Computed values

At the HSE06 on r²SCAN geometries level, a recoil event initiated on the tellurium sublattice of Sb₂Te₃ (antimony telluride) (tetradymite structure, bonded to 6 Sb, 140-atom cell at 0 K, at r2SCAN+rVV10's lattice, kicked along [0.07 -1 0.93 0.13], 47° from pointing at a bonded neighbour, on a line that passes 1.9 Å from the Te atom 4.0 Å ahead, one trajectory after a recoil of 13.1 eV) (remark: not checked against measurements) shows a potential energy over the perfect crystal's (at the trajectory's highest frame) of 9.20 eV.

At the r²SCAN molecular dynamics level, a recoil event initiated on the aluminum sublattice of AlF₃ (aluminum fluoride) (α-AlF3 structure, bonded to 6 F, 176-atom cell at 0 K, kicked about 3° off [11-20], 38° from pointing at a bonded neighbour, on a line that passes 0.2 Å from the Al atom 4.8 Å ahead, one trajectory after a recoil of 61.6 eV) shows a potential energy over the perfect crystal's (at 36.44 fs) of 30.68 eV, a potential energy over the perfect crystal's (at 53.77 fs) of 37.27 eV, a potential energy over the perfect crystal's (at 81.64 fs) of 39.45 eV, a potential energy over the perfect crystal's (at 121.73 fs) of 35.95 eV, a potential energy over the perfect crystal's (at 180.29 fs) of 31.24 eV and a potential energy over the perfect crystal's (at 272.61 fs) of 26.62 eV.